- bare monoclinic ZrO2(-111), surface O atom (bonded to 2 Zr, and to Hf of the adsorbate; level with the adsorbate-free surface's top heavy atom) beside the adsorbed product of the step Hf(NMe2)4 → Hf(NMe2)3* + NMe2*, coverage 0.75 per nm²: r²SCAN+rVV10 (remark: the product may have lower forms) minimum bond distance r_min(O–Zr) 2.07 Å, largest bonded O–Zr distance 2.22 Å, O–Hf bond length to the adsorbate 1.98 Å